{"formula": "Ba5Fe3W2O15", "sg": "C2/m", "xc": "r2SCAN+U", "Ba 5p orbital occupancy per atom": 5.9, "centre of gravity of the occupied Ba 5p states with respect to the top of the valence band [eV]": -11.88, "Fe 3d orbital occupancy per atom": 5.8, "centre of gravity of the occupied Fe 3d states with respect to the top of the valence band [eV]": -5.69, "W 5d orbital occupancy per atom": 3.0, "centre of gravity of the occupied W 5d states with respect to the top of the valence band [eV]": -5.73}
{"formula": "Y5TiAs6", "sg": "C2/m", "xc": "r²SCAN", "Y 4d orbital occupancy per atom": 2.0, "Ti 3d orbital occupancy per atom": 2.7, "occupied Ti 3d band center relative to the Fermi level [eV]": -2.52, "As 4s orbital occupancy per atom": 1.5, "occupied As 4s band center relative to the Fermi level [eV]": -10.90, "As 4p orbital occupancy per atom": 4.0}
{"formula": "FeRh3Ga4", "sg": "P4/mmm", "xc": "r²SCAN", "Ga 4p orbital occupancy per atom": 2.1, "occupied Ga 4p band center relative to the Fermi level [eV]": -4.67}
{"formula": "K3HgZn2F9", "sg": "P-3m1", "xc": "r²SCAN", "F 2p orbital occupancy per atom": 5.8, "centre of gravity of the occupied F 2p states with respect to the top of the valence band [eV]": -2.90}
{"formula": "Cs2LiRhCl6", "sg": "P-3m1", "xc": "r2SCAN+rVV10", "Cs 5p orbital occupancy per atom": 6.0, "centre of gravity of the occupied Cs 5p states with respect to the top of the valence band [eV]": -6.75, "Rh 4d orbital occupancy per atom": 7.6, "centre of gravity of the occupied Rh 4d states with respect to the top of the valence band [eV]": -2.01, "Cl 3p orbital occupancy per atom": 5.5, "centre of gravity of the occupied Cl 3p states with respect to the top of the valence band [eV]": -2.37}
{"formula": "RhNb3Te6", "sg": "P6322", "xc": "r²SCAN", "Rh 4d orbital occupancy per atom": 8.4, "occupied Rh 4d band center relative to the Fermi level [eV]": -2.97, "Nb 4d orbital occupancy per atom": 4.4, "occupied Nb 4d band center relative to the Fermi level [eV]": -2.55, "Te 5s orbital occupancy per atom": 1.7, "occupied Te 5s band center relative to the Fermi level [eV]": -11.98}
{"formula": "LaPt2Al2", "sg": "I4/mmm", "xc": "r²SCAN", "La 5d orbital occupancy per atom": 2.0, "occupied La 5d band center relative to the Fermi level [eV]": -2.74, "La 4f orbital occupancy per atom": 0.2, "occupied La 4f band center relative to the Fermi level [eV]": -2.11, "Pt 5d orbital occupancy per atom": 9.0, "occupied Pt 5d band center relative to the Fermi level [eV]": -3.88}
{"formula": "Au8SnSb6", "sg": "P-1", "xc": "r²SCAN", "Sb 5s orbital occupancy per atom": 1.8, "occupied Sb 5s band center relative to the Fermi level [eV]": -9.48, "Sb 5p orbital occupancy per atom": 3.4, "occupied Sb 5p band center relative to the Fermi level [eV]": -3.44}
{"formula": "Ti12PtSn3", "sg": "Pmmm", "xc": "r²SCAN", "Sn 5p orbital occupancy per atom": 3.3, "occupied Sn 5p band center relative to the Fermi level [eV]": -3.14}
{"formula": "Mg9In4", "sg": "I4/m", "xc": "r²SCAN", "In 5s orbital occupancy per atom": 1.6, "occupied In 5s band center relative to the Fermi level [eV]": -5.53, "In 5p orbital occupancy per atom": 3.2, "occupied In 5p band center relative to the Fermi level [eV]": -2.74}
{"formula": "Ag3I2Cl", "sg": "P3m1", "xc": "r2SCAN+rVV10", "Ag 4d orbital occupancy per atom": 9.9, "centre of gravity of the occupied Ag 4d states with respect to the top of the valence band [eV]": -2.96, "I 5p orbital occupancy per atom": 5.5, "centre of gravity of the occupied I 5p states with respect to the top of the valence band [eV]": -2.66, "Cl 3p orbital occupancy per atom": 5.6, "centre of gravity of the occupied Cl 3p states with respect to the top of the valence band [eV]": -3.77}
{"formula": "CaPdGe2", "sg": "Immm", "xc": "r²SCAN", "Pd 4d orbital occupancy per atom": 9.3, "occupied Pd 4d band center relative to the Fermi level [eV]": -3.81, "Ge 4s orbital occupancy per atom": 1.5, "occupied Ge 4s band center relative to the Fermi level [eV]": -8.53, "Ge 4p orbital occupancy per atom": 3.0, "occupied Ge 4p band center relative to the Fermi level [eV]": -2.94}
{"formula": "Sr2MgZn3Si4", "sg": "P-4m2", "xc": "r²SCAN", "Zn 3d orbital occupancy per atom": 9.9, "occupied Zn 3d band center relative to the Fermi level [eV]": -7.75, "Si 3p orbital occupancy per atom": 3.8, "occupied Si 3p band center relative to the Fermi level [eV]": -2.71}
{"formula": "LaY2P3", "sg": "Immm", "xc": "r²SCAN", "La 5d orbital occupancy per atom": 2.0, "La 4f orbital occupancy per atom": 0.2, "occupied La 4f band center relative to the Fermi level [eV]": -1.42, "Y 4d orbital occupancy per atom": 1.9, "P 3p orbital occupancy per atom": 4.0, "occupied P 3p band center relative to the Fermi level [eV]": -1.92}
{"formula": "La4Pt2Ag5", "sg": "P2/m", "xc": "r²SCAN", "La 5d orbital occupancy per atom": 2.2, "occupied La 5d band center relative to the Fermi level [eV]": -2.46, "La 4f orbital occupancy per atom": 0.2, "occupied La 4f band center relative to the Fermi level [eV]": -2.51, "Pt 5d orbital occupancy per atom": 8.9, "occupied Pt 5d band center relative to the Fermi level [eV]": -3.59}
{"formula": "Nd3Rh4Sn13", "sg": "Pm-3n", "xc": "r²SCAN", "Nd 5d orbital occupancy per atom": 2.3, "occupied Nd 5d band center relative to the Fermi level [eV]": -2.81, "Rh 4d orbital occupancy per atom": 8.5, "occupied Rh 4d band center relative to the Fermi level [eV]": -2.96, "Sn 5s orbital occupancy per atom": 1.5, "occupied Sn 5s band center relative to the Fermi level [eV]": -7.38}
{"formula": "Yb2RuB6", "sg": "Pbam", "xc": "r²SCAN", "B 2p orbital occupancy per atom": 2.4, "occupied B 2p band center relative to the Fermi level [eV]": -3.90}
{"formula": "Cu3AgAl2", "sg": "C2/c", "xc": "r²SCAN", "Cu 3d orbital occupancy per atom": 9.7, "occupied Cu 3d band center relative to the Fermi level [eV]": -3.53, "Ag 4d orbital occupancy per atom": 9.7, "occupied Ag 4d band center relative to the Fermi level [eV]": -6.36, "Al 3p orbital occupancy per atom": 2.7, "occupied Al 3p band center relative to the Fermi level [eV]": -4.20}
{"formula": "BaAgBi", "sg": "P-6m2", "xc": "r2SCAN+rVV10", "Bi 6p orbital occupancy per atom": 4.6, "occupied Bi 6p band center relative to the Fermi level [eV]": -2.17}
{"formula": "VWNiIr", "sg": "Pmmm", "xc": "r²SCAN", "Ir 5d orbital occupancy per atom": 7.9, "occupied Ir 5d band center relative to the Fermi level [eV]": -3.84}
{"formula": "Ca5Bi2Sb2", "sg": "Cmce", "xc": "r2SCAN+rVV10", "Sb 5p orbital occupancy per atom": 4.5, "occupied Sb 5p band center relative to the Fermi level [eV]": -2.72}
{"formula": "TiTa3V8", "sg": "P3m1", "xc": "r²SCAN", "Ti 3d orbital occupancy per atom": 2.8, "occupied Ti 3d band center relative to the Fermi level [eV]": -0.91, "Ta 5d orbital occupancy per atom": 4.1, "occupied Ta 5d band center relative to the Fermi level [eV]": -1.46, "V 3d orbital occupancy per atom": 4.0, "occupied V 3d band center relative to the Fermi level [eV]": -1.22}
{"formula": "BaIn2Al", "sg": "Cmcm", "xc": "r²SCAN", "Al 3p orbital occupancy per atom": 2.3, "occupied Al 3p band center relative to the Fermi level [eV]": -3.14}
{"formula": "GdVO3", "sg": "Pc", "xc": "r2SCAN+U", "O 2p orbital occupancy per atom": 5.0, "centre of gravity of the occupied O 2p states with respect to the top of the valence band [eV]": -4.75}